- TiTaCN (space group P3m1): TPSS density of states within about 0.2 eV of the Fermi level 0.751 states/eV per atom, mean Fermi velocity 2.600 10⁵ m/s
- Al1 Ga1 W6 (space group No. 200): AM05 density of states within about 0.2 eV of the Fermi level 0.395 states/eV per atom
- Br1 H5 Rb2 Sn2 (space group No. 123), under 2 GPa: PBE (remark: doubtful) density of states within about 0.2 eV of the Fermi level 0.065 states/eV per atom
- Cd1 Pt1 Sb3 (space group No. 107): LDA density of states within about 0.2 eV of the Fermi level 0.508 states/eV per atom
- Al1 As1 P2 Sb2 (space group No. 156): PBE density of states within about 0.2 eV of the Fermi level 0.085 states/eV per atom
- Te3 V2 (space group No. 148), with the lattice vectors of Cr2Te3: PBE density of states within about 0.2 eV of the Fermi level 0.990 states/eV per atom, spin polarisation near the Fermi level 91.20 %, largest spin moment on one atom 2.064 μB
- Li2AuBi (space group F-43m), at 2.5 GPa: PBE density of states within about 0.2 eV of the Fermi level 0.117 states/eV per atom
- Cu1 Se1 (space group No. 131): AM05+U density of states within about 0.2 eV of the Fermi level 0.336 states/eV per atom, mean Fermi velocity 8.327 10⁵ m/s
- lithium-intercalated graphite (LiC6), (0001) plane strained biaxially by +1.5%: PBEsol density of states within about 0.2 eV of the Fermi level 0.160 states/eV per atom, energy relative to the unstrained cell 10.89 meV/atom, mean in-plane stress, positive in tension 15.47 GPa
- C1 Nb2 O1 (space group No. 156), with the lattice vectors of Nb2CN: WC density of states within about 0.2 eV of the Fermi level 0.402 states/eV per atom, mean Fermi velocity 2.539 10⁵ m/s
- Au3 Ir1 N1 (space group No. 221): LDA density of states within about 0.2 eV of the Fermi level 0.661 states/eV per atom
- NbRu (space group P4/mmm): LDA density of states within about 0.2 eV of the Fermi level 1.166 states/eV per atom, mean Fermi velocity 4.563 10⁵ m/s
- Ge3 Si2 Ta1 (space group No. 156): PBE density of states within about 0.2 eV of the Fermi level 0.644 states/eV per atom
- Cu2 Ni1 Sn1 (space group No. 6), uniaxial strain ε = +1% along [100]: r²SCAN density of states within about 0.2 eV of the Fermi level 0.423 states/eV per atom
- Cd1 Cu2 Mg1 O4 (space group No. 99), under 5 GPa: LAK density of states within about 0.2 eV of the Fermi level 0.235 states/eV per atom
- Hf1 N2 Ti1 (space group No. 123), under 2.5 GPa: r2SCAN+rVV10 density of states within about 0.2 eV of the Fermi level 0.382 states/eV per atom, mean Fermi velocity 7.865 10⁵ m/s